compound, space group, method, optical dielectric constant ε∞ calculated with HSE06
monoclinic SnGeTe2, #8, "HSE06, on the structure from r2SCAN+rVV10", 33.96
orthorhombic PoO2, #61, "HSE06, on the structure from r2SCAN", 5.88